DFT results

Within DFT-HSE06, substitutional indium (In_Hf) near the interface in an amorphous HfO2-on-InGaZn4O7 stack, both layers amorphous (d = 2.6 Å from interface 1 into a-HfO2, local coordination 7 × O) (remark: one site in one model; a metastable level; includes a wider rearrangement of the stack; this method missed its lab check) is found to have a 0/-1 trap level above the valence band edge of amorphous InGaZn4O7 of 1.30 eV, a separation between the amorphous InGaZn4O7 conduction-band edge and the 0/-1 trap level, E_C − E_t of 1.17 eV, a 0/-1 trap level above the valence band edge of amorphous HfO2 of 1.08 eV and a separation between the amorphous HfO2 conduction-band edge and the 0/-1 trap level, E_C − E_t of 4.47 eV.